According to HSE06 hybrid DFT, W on Hf's site in free-standing monolayer 1T-HfS2 (remark: not checked against measurements) has a formation energy when neutral (from bcc W and hcp Hf) of 4.49 eV.
At the r2SCAN+rVV10 level, S-substitutional Te in freestanding ML 1T-SnS2 (remark: a lower bound, as the guest's own compounds aren't counted; not checked against measurements) shows a formation energy when neutral (Sn-rich, with Te from solid Te) of 0.11 eV and a formation energy when neutral (S-rich, with Te from solid Te) of 0.80 eV.
At the rev-vdW-DF2 level, Ta_Mo–V_Se complex in free-standing monolayer 2H-MoSe2 (remark: a lower bound, as the guest's own compounds aren't counted; not checked against measurements) shows a formation energy when neutral (Mo-rich, with Ta from bcc Ta) of 1.49 eV and a formation energy when neutral (Se-rich, with Ta from bcc Ta) of 0.56 eV.
At the HSE06 hybrid DFT level, a vacancy of Mo beside a vacancy of Te in free-standing monolayer 2H-MoTe2 (remark: not checked against measurements) shows a formation energy when neutral (from bcc Mo and solid Te) of 4.92 eV, a formation energy when neutral (Mo-rich) of 4.42 eV and a formation energy when neutral (Te-rich) of 3.92 eV.